## In2BaSe4 (space group I422)
r2SCAN+rVV10 results
energy separation ΔE to the next valence band: 0.00 eV

## Dy3ONS2 (space group C2/m)
r²SCAN results
energy separation ΔE to the next valence band: 0.06 eV

## AcCsF4 (space group P4/mmm)
r²SCAN results
energy separation ΔE to the next valence band: 0.07 eV

## MgNaRbBr4 (space group P21/m)
r2SCAN+rVV10 results
energy separation ΔE to the next valence band: 0.00 eV

## Ba3Te2Se (space group Immm)
r2SCAN+rVV10 results
energy separation ΔE to the next valence band: 0.00 eV

## C15H17IO3 (space group P-1)
r2SCAN+rVV10 results
energy separation ΔE to the next valence band: 0.03 eV

## SnSbS2Br (space group P21/m)
r2SCAN+rVV10 results
energy separation ΔE to the next valence band: 0.38 eV

## CaTl2F8 (space group C2/m)
r²SCAN results
energy separation ΔE to the next valence band: 0.00 eV

## LiKSi2O5 (space group P21)
r²SCAN results
energy separation ΔE to the next valence band: 0.00 eV

## Mg2AsH (space group P21/m)
r²SCAN results
energy separation ΔE to the next valence band: 0.03 eV

## RbKSn2As2 (space group P3m1)
r2SCAN+rVV10 results
energy separation ΔE to the next valence band: 0.71 eV

## H-Ta3LiO8 (space group Pmma)
r²SCAN results
energy separation ΔE to the next valence band: 0.00 eV